* layered hexagonal phase of GaN with an yttrium cation fraction of 16.7%, constrained to stay flat, Ga₄₀Y₈N₄₈ SQS supercell, one configuration, coherent with wurtzite (0001) at -3% biaxial strain: HSE06 on r2SCAN+rVV10 geometries (remark: not checked against measurements) E_VBM − E_VBM(wurtzite film), aligned at the anions 0.28 eV, conduction band minimum relative to that of the wurtzite film, aligned at the anions -0.59 eV
* layered hexagonal phase of ZnO with a magnesium cation fraction of 66.7%, constrained to stay flat, Mg₃₂Zn₁₆O₄₈ SQS supercell, one configuration, coherent with wurtzite (0001) at +1% biaxial strain: HSE06 on r2SCAN+rVV10 geometries (remark: not checked against measurements) E_VBM − E_VBM(wurtzite film), aligned at the anions 0.44 eV, conduction band minimum relative to that of the wurtzite film, aligned at the anions 0.63 eV
* layered hexagonal phase of AlN with a scandium cation fraction of 41.7%, constrained to stay flat, Al₂₈Sc₂₀N₄₈ SQS supercell, one configuration, coherent with wurtzite (0001) at +2% biaxial strain: HSE06 on r2SCAN+rVV10 geometries (remark: not checked against measurements) E_VBM − E_VBM(wurtzite film), aligned at the anions 0.89 eV, conduction band minimum relative to that of the wurtzite film, aligned at the anions -0.43 eV
* layered hexagonal phase of GaN with a lanthanum cation fraction of 8.33%, constrained to stay flat, Ga₄₄La₄N₄₈ SQS supercell, one configuration, coherent with wurtzite (0001) at +1% biaxial strain: HSE06 on r2SCAN+rVV10 geometries (remark: not checked against measurements) E_VBM − E_VBM(wurtzite film), aligned at the anions 0.01 eV, conduction band minimum relative to that of the wurtzite film, aligned at the anions 0.11 eV
* layered hexagonal phase of AlN with a gadolinium cation fraction of 16.7%, constrained to stay flat, Al₄₀Gd₈N₄₈ SQS supercell, one configuration, coherent with wurtzite (0001) at 0% biaxial strain: HSE06 on r2SCAN+rVV10 geometries (remark: not checked against measurements; 4f levels left out) E_VBM − E_VBM(wurtzite film), aligned at the anions 1.00 eV, conduction band minimum relative to that of the wurtzite film, aligned at the anions -0.30 eV
* layered hexagonal phase of Al₀.₆₇Sc₀.₃₃N with a gallium cation fraction of 8.33%, constrained to stay flat, Al₂₈Sc₁₆Ga₄N₄₈ SQS supercell, one configuration, coherent with wurtzite (0001) at +1% biaxial strain: HSE06 on r2SCAN+rVV10 geometries (remark: not checked against measurements) E_VBM − E_VBM(wurtzite film), aligned at the anions 1.23 eV, conduction band minimum relative to that of the wurtzite film, aligned at the anions -0.45 eV
* layered hexagonal phase of AlN with a boron cation fraction of 8.33%, constrained to stay flat, Al₄₄B₄N₄₈ SQS supercell, one configuration, coherent with wurtzite (0001) at -1% biaxial strain: HSE06 on r2SCAN+rVV10 geometries (remark: not checked against measurements) E_VBM − E_VBM(wurtzite film), aligned at the anions 1.02 eV, conduction band minimum relative to that of the wurtzite film, aligned at the anions 0.17 eV
* layered hexagonal phase of GaN with a scandium cation fraction of 41.7%, constrained to stay flat, Ga₂₈Sc₂₀N₄₈ SQS supercell, one configuration, coherent with wurtzite (0001) at -2% biaxial strain: HSE06 on r2SCAN+rVV10 geometries (remark: not checked against measurements) E_VBM − E_VBM(wurtzite film), aligned at the anions 0.87 eV, conduction band minimum relative to that of the wurtzite film, aligned at the anions 0.13 eV
* layered hexagonal phase of AlN with a lutetium cation fraction of 33.3%, constrained to stay flat, Al₃₂Lu₁₆N₄₈ SQS supercell, one configuration, coherent with wurtzite (0001) at +2% biaxial strain: HSE06 on r2SCAN+rVV10 geometries (remark: not checked against measurements) E_VBM − E_VBM(wurtzite film), aligned at the anions 1.18 eV, conduction band minimum relative to that of the wurtzite film, aligned at the anions -0.37 eV
* layered hexagonal phase of AlN with a lanthanum cation fraction of 8.33%, constrained to stay flat, Al₄₄La₄N₄₈ SQS supercell, one configuration, coherent with wurtzite (0001) at +3% biaxial strain: HSE06 on r2SCAN+rVV10 geometries (remark: not checked against measurements) E_VBM − E_VBM(wurtzite film), aligned at the anions 0.83 eV, conduction band minimum relative to that of the wurtzite film, aligned at the anions 0.27 eV
* layered hexagonal (held flat) AlN with Mg on 25% of the cation sites and Ta on 12.5% of the cation sites, clamped to the wurtzite phase's (0001) plane at +1% biaxial strain, one quasi-random Al30Mg12Ta6N48 cell: HSE06 on r2SCAN+rVV10 geometries (remark: not checked against measurements) E_VBM − E_VBM(wurtzite film), aligned at the anions 0.42 eV, conduction band minimum relative to that of the wurtzite film, aligned at the anions -0.77 eV
* layered hexagonal phase of AlN with a scandium cation fraction of 27.1%, constrained to stay flat, Al₃₅Sc₁₃N₄₈ SQS supercell, one configuration, coherent with wurtzite (0001) at 0% biaxial strain: HSE06 on r2SCAN+rVV10 geometries (remark: not checked against measurements) E_VBM − E_VBM(wurtzite film), aligned at the anions 1.52 eV, conduction band minimum relative to that of the wurtzite film, aligned at the anions -0.51 eV
* layered hexagonal phase of ZnO with a magnesium cation fraction of 16.7%, constrained to stay flat, Zn₄₀Mg₈O₄₈ SQS supercell, one configuration, coherent with wurtzite (0001) at 0% biaxial strain: HSE06 on r2SCAN+rVV10 geometries (remark: not checked against measurements) E_VBM − E_VBM(wurtzite film), aligned at the anions 0.14 eV, conduction band minimum relative to that of the wurtzite film, aligned at the anions 0.48 eV
* layered hexagonal phase of GaN with a lanthanum cation fraction of 33.3%, constrained to stay flat, Ga₃₂La₁₆N₄₈ SQS supercell, one configuration, coherent with wurtzite (0001) at +2% biaxial strain: HSE06 on r2SCAN+rVV10 geometries (remark: not checked against measurements) E_VBM − E_VBM(wurtzite film), aligned at the anions 0.21 eV, conduction band minimum relative to that of the wurtzite film, aligned at the anions 0.04 eV
* layered hexagonal phase of AlN with a boron cation fraction of 16.7%, constrained to stay flat, Al₄₀B₈N₄₈ SQS supercell, one configuration, coherent with wurtzite (0001) at +1% biaxial strain: HSE06 on r2SCAN+rVV10 geometries (remark: not checked against measurements) E_VBM − E_VBM(wurtzite film), aligned at the anions 0.99 eV, conduction band minimum relative to that of the wurtzite film, aligned at the anions -0.22 eV